Calculated properties

Formula & Space group & Method & Result \\
\hline
Br2 Cl6 Ga2 V1 & P$\bar{3}$ & HSE06 & calculated lowest direct bandgap 4.13 eV \\
LiGd2MoO6 & C2/m & r2SCAN+U & calculated lowest direct bandgap 1.55 eV \\
Pu2 Rb2 Se6 Zr1 & C2/m & HSE06 & calculated lowest direct bandgap 2.09 eV \\
Cd3 Cs1 Li1 O4 & Cm & HSE06 & calculated lowest direct bandgap 2.28 eV; calculated E$_{gap}$ with SO coupling 2.28 eV \\